Calculated properties

Task: estimate the r2SCAN+rVV10 result for the etch step *Al + *OH + HI(g) → *Al-I + H2O(g) (HI turning OH into H2O) on hydroxylated α-Al2O3(0001), with 5.1 terminal OH and 5.1 bridging OH per nm² (1.37 nm² cell) (remark: the saddle covers only a later part of the step; the saddle may be that of another motion).
Answer: dipole change Δμ per cell along the outward surface normal (TS minus starting surface) -0.10 e Å

Task: estimate the r2SCAN+rVV10 result for the etch step (*Si)(*SiH)SiBr2 + Br2(g) → (*SiH)SiBr3 + *SiBr (Br2 breaking the Si-Si back bond; once the site has reacted with 1 HBr) on (110)-oriented silicon in which every top surface atom carries one H atom (supercell cross-section 1.25 nm²) (remark: the group breaks off before the etchant binds).
Answer: dipole change Δμ per cell along the outward surface normal (TS minus starting surface) -0.17 e Å

Q: What does r2SCAN+rVV10 give for the etch step (*N)2TiF2 + HCl(g) → (*N)TiClF2 + *NH (HCl breaking the Ti-N back bond; once the site has reacted with 1 HF; Ti in place of the reacting Si atom; the site also has a dative bond to *NH2) on β-Si3N4(0001) with NH2 and NH coverages of 6.0 and 6.0 nm⁻² (supercell cross-section 1.50 nm²)?
A: The change in supercell dipole along the outward surface normal, from the pre-reaction surface to the post-reaction surface free of gaseous products is -0.40 e Å.

Q: What does r2SCAN+rVV10 give for the etch step (*O)SiF3 + HF(g) + NH3(g) → *OH + NH3(g) + SiF4(g) (HF breaking the last Si-O back bond, with NH3 as the proton's relay; once the site has reacted with 2 HF) on α-quartz SiO2(10-10) with 7.6 vicinal silanols per nm² (1.31 nm² cell)?
A: The change in supercell dipole along the outward surface normal, from the pre-reaction surface to the post-reaction surface free of gaseous products is 0.31 e Å.